DFT results

Q: What does HISS give for V_O near an interface of HfO2/SiO2/Si(001) (2.6 Å into the amorphous SiO2 from interface 3, the second interface of SiO2 with HfO2, at a site bonded to 1 Hf + 1 Si) (remark: one site in one model; shallow levels aren't counted)?
A: The stable charge with the Fermi level at the VBM of Si is 2 e and the stable charge with the Fermi level at the CBM of Si is 0.00 e.